Calculated properties

tetragonal InZn<sub>2</sub>Zr (space group P4/mmm, tetragonal) by DFT-r2SCAN → average Bader charge of Zr 1.28 e, average Bader charge of Zn -0.44 e, average Bader charge of In -0.41 e
hexagonal ordered YCuGe<sub>0.5</sub>Si<sub>0.5</sub> (space group P-6m2, hexagonal) by DFT-r2SCAN → Ge 4p orbital occupancy per atom 3.5, Ge 4p-band center vs. E<sub>F</sub> (occupied states) -2.72 eV, Si 3p orbital occupancy per atom 3.5, Si 3p-band center vs. E<sub>F</sub> (occupied states) -2.70 eV
orthorhombic Y<sub>4</sub>SiTe<sub>3</sub> (space group Cmmm, orthorhombic) by r2SCAN+rVV10 → imaginary part of the dielectric constant due to interband transitions at 3 eV 5.7, imaginary part of the dielectric constant due to interband transitions at 5 eV 10
rhombohedral NpLa<sub>3</sub>Rb<sub>3</sub>O<sub>8</sub> (space group R-3m, rhombohedral) by r2SCAN+U → ΔE<sub>f</sub> -3.04 eV per atom
orthorhombic Ru<sub>3</sub>Mo (space group Imm2, orthorhombic) by DFT-r2SCAN → Mo 4d orbital occupancy per atom 5.1, Mo 4d-band center vs. E<sub>F</sub> (occupied states) -2.96 eV, Ru 4d orbital occupancy per atom 7.2, Ru 4d-band center vs. E<sub>F</sub> (occupied states) -3.03 eV
trigonal Sn<sub>2</sub>ZnIr<sub>2</sub> (space group P-3m1, trigonal) by DFT-r2SCAN → G-modulus 58.2 GPa, E 156 GPa, Poisson's ratio ν 0.34, crystal density 12.6 g cm⁻³, B 159 GPa, universal anisotropy factor A<sub>U</sub> 0.30
FePdAu (space group Cmcm) by DFT-r2SCAN → average Bader charge of Fe 0.70 e, average Bader charge of Pd -0.36 e, average Bader charge of Au -0.34 e
monoclinic ordered Sn<sub>2</sub>Se<sub>0.5</sub>S<sub>2.5</sub> (space group C2/m, monoclinic) by r2SCAN+rVV10 → real relative permittivity (n² − k²) at 633 nm 7.3, ε″(633 nm) 6.8
monoclinic C<sub>8</sub>H<sub>4</sub>N<sub>16</sub>O<sub>2</sub> (space group P2<sub>1</sub>/c, monoclinic) by r2SCAN+rVV10 → mean Bader atomic volume of carbon 6.7 Å^3, mean Bader atomic volume of hydrogen 3.7 Å^3, mean Bader atomic volume of oxygen 12.4 Å^3, mean Bader atomic volume of nitrogen 14.2 Å^3
K4HfSe4 (space group P42/nmc) by r2SCAN+rVV10 → abs(C<sub>Q</sub>) for Hf 30.8 MHz, maximum hafnium nuclear quadrupole resonance (NQR) frequency 6.60 MHz, V<sub>zz</sub> at the Se nucleus 1.99 ×10²¹ V/m², asymmetry parameter of the electric field gradient at Se 0.64
Ba6Mn5O16 (space group Cmce) by r2SCAN+U → highest spin moment in any atom-centred sphere 2.54 Bohr magnetons, min E(other magnetic orders) − min E(altermagnetic orders) -0.3 meV per magnetic atom
tetragonal AlAuRh<sub>2</sub> (space group P4/mmm, tetragonal) by DFT-r2SCAN → average volume per atom 14.5 Å³ per atom